First-principles data

DFT-r2SCAN run on Ca₂Ga₂O₅ (space group #46) finished: B0 = 145 GPa